DFT results

Formula & Symmetry & Method & Theoretical band gap [eV] \\
\hline
GaB$_{2}$N$_{2}$Sb & P3m1 & LAK & 0.00 \\